DFT results

Task: estimate the PBEsol result for rock-salt MgO co-substituted with 1 Al at Mg sites and 1 N at O sites in 16 formula units (lowest-energy configuration found, zero stress, space group I4mm, pseudocubic axes with a ≤ b ≤ c) (remark: not checked against measurements; includes local shifts around the defects).
Answer: avg. Mg polar shift ∥ a 0.009 angstrom, mean polar off-centring of magnesium along the b axis 0.000 angstrom, mean Mg polar displacement along the c axis 0.000 angstrom and polarization P from ionic displacements and formal charges 0.5 μC/cm²